{"compound": "3C-carborundum", "system": "H_C, q = +3, defect density 1×10²⁰ cm⁻³, without phonon-carrier scattering", "method": "r2SCAN + T-matrix and Boltzmann transport", "remark": "this method missed its lab check on dopants that give free carriers; rough, as an atom is too loosely held to be harmonic", "κ_lat at room temperature with the defects modeled as pure mass disorder [W m-1 K-1]": 480}
{"compound": "C (carbon)", "space_group": "Fd-3m", "system": "Al_i, defect charge -1, carrier-phonon scattering not included", "method": "PBEsol (partly with r2SCAN force constants) + T-matrix and Boltzmann transport", "remark": "the same calculation in r2SCAN missed its lab check on dopants that give free carriers; rough, as it's largely extrapolated to long waves; from a small supercell, whose images affect the defect strongly", "phononic thermal conductivity at room temperature with 1 × 10²¹ defects per cubic centimetre [W m-1 K-1]": 180}
{"compound": "alpha-Ga2O3", "space_group": "R-3c", "system": "vacancy on Ga's site, charge -3, no free-carrier scattering, averaged over directions", "method": "r2SCAN + T-matrix and Boltzmann transport", "remark": "this method missed its lab check on dopants that give free carriers; the defect's scattering is probably a little low; the change in the bonds probably reaches beyond the atoms calculated; a lower structure may have been missed; this charge state may not be the stable one", "κL at room temperature with 1 × 10¹⁷ defects/cm³ [W m-1 K-1]": 16.3, "lattice component of the thermal conductivity at room temperature with 1 × 10¹⁸ defects per cm³ [W m-1 K-1]": 16.3, "phononic thermal conductivity at room temperature with 1 × 10¹⁹ defects per cubic centimetre [W m-1 K-1]": 15.9, "300 K lattice thermal conductivity at a defect density of 1E20 cm-3 [W m-1 K-1]": 13.1, "phononic thermal conductivity at room temperature with 1 × 10²¹ defects per cubic centimetre [W m-1 K-1]": 7.08}
{"compound": "zinc-blende GaP", "space_group": "F-43m", "system": "B on Ga's site, neutral, 1e20 defects/cm³", "method": "PBEsol (partly with r2SCAN force constants) + T-matrix and Boltzmann transport", "remark": "the same calculation in r2SCAN missed its lab check", "κ_lat at room temperature with the defects modeled as pure mass disorder [W m-1 K-1]": 64.9, "κL (300 K, defect IFC perturbation only) [W m-1 K-1]": 66.2}